Simulation summary

We ran ωB97M-V/C-PCM//B3LYP-D4 on the reaction of Si(SiH3)F2-SiH3 (a silicon cluster model) with H3O⁺ in water that hydrolyzes the Si–Si bond (3 additional explicit water molecules, 1 M etchant, associative pathway, not the lowest path found) (remark: this method missed its lab check; probably too high, as the hydronium must stay beside the bond) and found that its Gibbs energy barrier at 25 °C (largest rise from the reactants or any minimum reached first) is 180.8 kJ/mol. We ran PBE0-D3(BJ)/SMD//B3LYP-D4 on HO2⁻-induced Si–O scission in Si(OH)3-OSi(OH)3 (a cluster mimicking SiO2) in aqueous medium via a pathway that preserves the reagent's O–O bond (plus 3 explicit H2O, etchant conc. 1 M, proceeding associatively) (remark: this method missed its lab check) and found that its Gibbs energy barrier at 25 °C (largest rise from the reactants or any minimum reached first) is 64.6 kJ/mol and its log10 of the Eyring rate per bond in s⁻¹ (25 °C, 1 mol/L of etchant) is 1.5. We ran LC-ωPBE-D3(BJ)/SMD//B3LYP-D4 on the reaction of H3PO4(aq) with the silicon nitride model cage Si4(NH)6 that breaks the Si–N bond of Si(OH)-NH at one corner (remaining corners terminated with H) (adduct-free direct alternative to the lowest reaction path identified, at 1 M etchant with 3 more explicit waters) (remark: this method missed its lab check; ωB97M-V's Si-N barriers are far below those from measured etch rates) and found that its Gibbs energy barrier at 25 °C (largest rise from the reactants or any minimum reached first) is 23.1 kJ/mol. When the aqueous cleavage of the Hf-N bond of Hf(OH)3-NHHf(OH)3 (a cluster model of the oxidised surface of a nitride of Hf) by water (3 further explicit waters, in pure water, hydrolysis) is calculated with ωB97M-V/SMD//B3LYP-D4 (remark: this method missed its lab check; the metal has fewer neighbors than in many solids, so may react far more easily than its film; the metal may hold too few waters; ωB97M-V's barriers on metals are below measured ones; forms with a further bridge, which can be much lower, were left out), the Gibbs energy barrier at 25 °C (largest rise from the reactants or any minimum reached first) is 50.0 kJ/mol and the log10 of the Eyring rate per bond in s⁻¹ (25 °C, in pure water) is 4.0. We ran ωB97M-V/C-PCM//B3LYP-D4 on the aqueous oxidation of the Si-Ge bond of SiH(GeH3)2-GeH3 (a cluster model of SiGe) by H2O2 (3 further explicit waters, etchant at 1 mol/L, one-step oxidation) (remark: this method missed its lab check; ωB97M-V's barriers for Ge and SiGe are far above those from measured etch rates) and found that its Gibbs energy barrier at 25 °C (largest rise from the reactants or any minimum reached first) is 154.7 kJ/mol and its log10 of the Eyring rate per bond in s⁻¹ (25 °C, 1 mol/L of etchant) is -14.3. When the aqueous cleavage of the Zn-O bond of Zn(OH)(H2O)2-OSn(OH)3 (a cluster model of an oxide of In, Ga, Zn or Sn, such as IGZO or ITO) by water (hydrolysis pathway, in pure water, 3 extra water molecules treated explicitly) is calculated with LC-ωPBE-D3(BJ)/SMD//B3LYP-D4 (remark: this method missed its lab check; the metal has fewer neighbors than in many solids, so may react far more easily than its film; the metal may hold too few waters; ωB97M-V's barriers on metals are below measured ones; forms with a further bridge, which can be much lower, were left out), the Gibbs energy barrier at 25 °C (largest rise from the reactants or any minimum reached first) is 28.6 kJ/mol and the log10 of the Eyring rate per bond in s⁻¹ (25 °C, in pure water) is 7.8. When the aqueous cleavage of the P-O bond of PO(OH)2-OSi(OH)3 (a cluster model of phosphosilicate glass) by acid hydrolysis with H3O⁺ (3 further explicit waters, etchant at 1 mol/L, associative path) is calculated with r²SCAN-D4/SMD//B3LYP-D4 (remark: this method missed its lab check; probably too high, as the hydronium must stay beside the bond), the Gibbs energy barrier at 25 °C (largest rise from the reactants or any minimum reached first) is 111.5 kJ/mol and the log10 of the Eyring rate per bond in s⁻¹ (25 °C, 1 mol/L of etchant) is -6.7. We ran ωB97M-V/C-PCM//B3LYP-D4 on aqueous-phase Ge–H bond breaking by the HF2⁻ ion in Ge(GeH3)2F-H (a molecular model of germanium) (adduct-free direct alternative to the lowest reaction path identified, at 1 M etchant with 3 more explicit waters) (remark: this method missed its lab check; ωB97M-V's barriers for Ge and SiGe are far above those from measured etch rates) and found that its Gibbs energy barrier at 25 °C (largest rise from the reactants or any minimum reached first) is 128.8 kJ/mol. We ran LC-ωPBE-D3(BJ)/SMD//B3LYP-D4 on the breaking of the Zr-O bond in a cluster model of ZrO2, Zr(OH)2F-OZr(OH)3, on reaction with HCl in the aqueous phase (route starting with metal binding of the new group, in 1 M pre-associated etchant with 3 extra explicit solvent waters) (remark: this method missed its lab check; the metal has fewer neighbors than in many solids, so may react far more easily than its film; the metal may hold too few waters; ωB97M-V's barriers on metals are below measured ones; forms with a further bridge, which can be much lower, were left out) and found that its Gibbs energy barrier at 25 °C (largest rise from the reactants or any minimum reached first) is 52.8 kJ/mol and its log10 of the Eyring rate per bond in s⁻¹ (25 °C, 1 mol/L of preassociated etchant) is 3.5. When the breaking of the Ge-O bond in a cluster model of SiGe, GeH2(SiH3)-OH, on reaction with H3PO4 in the aqueous phase (3 additional explicit water molecules, 1 M etchant, associative pathway, not the lowest path found) is calculated with PBE0-D3(BJ)/SMD//B3LYP-D4 (remark: this method missed its lab check; rough, as a constrained structure stands in for a saddle), the Gibbs energy barrier at 25 °C (largest rise from the reactants or any minimum reached first) is 55.2 kJ/mol. When the silicon nitride wet-etch step in which H2O cleaves the Si-N bond of the model cluster Si(OH)3-N(SiH3)2 in aqueous solution (alt. to lowest path found, direct mechanism with no adduct intermediate, pure H₂O, 3 additional explicit H₂O) is calculated with ωB97M-V/C-PCM//B3LYP-D4 (remark: this method missed its lab check; ωB97M-V's Si-N barriers are far below those from measured etch rates), the Gibbs energy barrier at 25 °C (largest rise from the reactants or any minimum reached first) is 115.7 kJ/mol. When the aqueous cleavage of the Si-Si bond of Si(SiH3)(OH)2-SiH3 (a cluster model of silicon) by H3PO4 (3 further explicit waters, etchant at 1 mol/L, an alternative to the lowest path found, associative path) is calculated with PBE0-D3(BJ)/SMD//B3LYP-D4 (remark: this method missed its lab check), the Gibbs energy barrier at 25 °C (largest rise from the reactants or any minimum reached first) is 91.4 kJ/mol. We ran r²SCAN-D4/SMD//B3LYP-D4 on the reaction of OH⁻ with the SiGe oxide model cluster SiF3-OGe(OH)3 in water that breaks the Si–O bond (plus 3 explicit H2O, etchant conc. 1 M, proceeding associatively) (remark: this method missed its lab check) and found that its Gibbs energy barrier at 25 °C (largest rise from the reactants or any minimum reached first) is 65.8 kJ/mol and its log10 of the Eyring rate per bond in s⁻¹ (25 °C, 1 mol/L of etchant) is 1.3. We ran PBE0-D3(BJ)/SMD//B3LYP-D4 on the cleavage of the Ti–O bond of the titanium silicate cluster model Ti(OH)3-OSi(OH)3 by HF2⁻ in water (3 additional explicit H₂O, etchant at 1 mol L⁻¹, path starting with binding of the new group at the metal center) (remark: this method missed its lab check; the metal has fewer neighbors than in many solids, so may react far more easily than its film; the metal may hold too few waters; ωB97M-V's barriers on metals are below measured ones; forms with a further bridge, which can be much lower, were left out) and found that its Gibbs energy barrier at 25 °C (largest rise from the reactants or any minimum reached first) is 45.2 kJ/mol and its log10 of the Eyring rate per bond in s⁻¹ (25 °C, 1 mol/L of etchant) is 4.9. We ran r²SCAN-D4/SMD//B3LYP-D4 on the aqueous cleavage of the Si-Si bond of SiH2(OH)-Si(SiH3)2GeH3 (a cluster model of SiGe) by HF (3 further explicit waters, etchant at 1 mol/L, an alternative to the lowest path found, associative path) (remark: this method missed its lab check) and found that its Gibbs energy barrier at 25 °C (largest rise from the reactants or any minimum reached first) is 62.3 kJ/mol. We ran ωB97M-V/C-PCM//B3LYP-D4 on the aqueous cleavage of the Si-C bond of Si(OH)3-CH2Cl (a cluster model of a low-k film, as made or after a plasma) by F⁻ (plus 3 explicit H2O, etchant conc. 1 M, proceeding associatively) (remark: this method missed its lab check) and found that its Gibbs energy barrier at 25 °C (largest rise from the reactants or any minimum reached first) is 112.8 kJ/mol and its log10 of the Eyring rate per bond in s⁻¹ (25 °C, 1 mol/L of etchant) is -7.0.